Computed values

monoclinic Rb3TiSe3 in C2/m by r2SCAN+rVV10 → mean Bader atomic volume of rubidium 30.1 Å³, mean Bader atomic volume of titanium 12.4 Å³, mean Bader atomic volume of selenium 45.2 Å³